Computed values

* reaction Ru(EtCp)2* → Ru(cyclo[C(CHCH3)CHCHCHCH])(EtCp)* + H* on Ru(0001) precovered with 7.5 O per nm², 1.59 nm² cell: rev-vdW-DF2 (remark: this method missed its lab check on clean surfaces' barriers; the barrier may be too high, as the path starts above the reactants' lowest state; any barrier to entering the layer is left out) TS energy vs. gas-phase reactant -0.43 eV
* RhCl(CO)2(ads) → RhCl(CO)(ads) + CO(ads) on Cl-covered Rh(111), initial Cl coverage 6.0 atoms nm⁻², 1.01 nm² cell: r2SCAN+rVV10//rev-vdW-DF2 (remark: the same calculation in rev-vdW-DF2 missed its lab check on clean surfaces' barriers; any barrier to entering the layer is left out; the slab's lower magnetic state isn't used) TS energy vs. gas-phase reactant -2.11 eV
* reaction C2H6* → 2 CH3* on Si-terminated hexagonal MoSi2(10-11): RPBE//rev-vdW-DF2 (remark: only an estimate, as no saddle converged) TS energy vs. gas-phase reactant 2.58 eV
* fragmentation of surface-bound Al(CH3)3 into surface-bound Al(CH3)2 and CH3 on the (110) face of molybdenum initially covered by 7.1 CH3/nm², 1.12 nm² cell: RPBE//rev-vdW-DF2 (remark: the layer rearranges into a higher form than its reference, and a lower one may exist; getting through the layer probably has a higher barrier) TS energy vs. gas-phase reactant 2.20 eV